Simulation summary

Ga3AlCa4As4O4 in Cm
functional: HISS
remark: doubtful: it includes the strain energy of another functional's geometry
mixing enthalpy with respect to P63mc CaAlAsO and P63mc CaGaAsO: 0.827 meV atom⁻¹